{"formula": "GeSc4Se7", "sg": "P-3m1", "xc": "r2SCAN+rVV10", "unit-cell edge length a [Å]": 3.881, "c lattice constant [Å]": 22.05, "ρ_calc [g/cm3]": 4.650, "avg. NN distance rNN [Å]": 2.671, "minimum first-shell distance around Se [Å]": 2.603, "maximum distance from Se to its first-shell neighbors [Å]": 2.866}
{"formula": "Ba2BiCl", "sg": "R-3m", "xc": "DFT-PBEsol", "remark": "without LO-TO splitting", "maximum zone-center phonon frequency (no LO-TO splitting) [cm⁻¹]": 108}
{"formula": "Ga5InSe3Te3", "sg": "Cm, No. 8", "case": "+0.5% biaxial strain in the (001) plane", "xc": "vdW-DF-cx", "reciprocal of the direction-averaged inverse hole effective mass [m_0]": 0.398}
{"formula": "Mn2FeSi", "sg": "I4/mmm", "xc": "DFT (LDA)", "μ_orb of the most magnetic element [μ_B]": 0.004, "Poisson's ratio from the Hill-averaged bulk and shear moduli": 0.287, "vL (polycrystal) [km/s]": 7.585, "vt (polycrystal) [km/s]": 4.146, "Debye temperature ΘD from the average sound velocity [K]": 632.6}
{"formula": "CdSnO3", "sg": "R-3c", "xc": "DFT-PBEsol", "incompressibility [GPa]": 170, "measured": "CdSnO3 (phase not stated): bulk modulus 185 GPa"}
{"formula": "Sr2NiO4 (strontium nickel oxide)", "sg": "I4/mmm, No. 139", "case": "spins ferromagnetic", "xc": "DFT-PBEsol", "net spin moment [Bohr magnetons per atom]": 0.06}
{"formula": "BrHISc", "sg": "P3m1, No. 156", "xc": "r2SCAN+D3(BJ)", "ρ_calc [g/cm3]": 4.875, "avg. NN distance rNN [Å]": 2.499, "unit-cell edge length a [Å]": 3.703, "c lattice constant [Å]": 29.00, "average nearest-neighbor distance at the 3-coordinate Sc site [Å]": 2.139}
{"formula": "Ge6Se5Te", "sg": "C2/m, No. 12", "case": "-0.5% uniaxial strain along [010]", "xc": "MACE-MPA-0 (machine-learned potential)", "volume [A^3/atom]": 23.8}